DFT results

| Compound | Space group | Case | Method | Specific surface energy [J m⁻²] |
|---|---|---|---|---|
| Hf2Ni3Si | R-3m | (10-17) surface, no spin | r²SCAN | 2.33 |